DFT results

At the LAK level, Ga1 Pt2 Sb1 Ti2 in I-42d, #122 shows a calculated band gap of 0.99 eV.

At the DFT-HSE06 level, Br4 Hg1 Pb2 in C2/m, #12 shows a calculated band gap of 2.08 eV.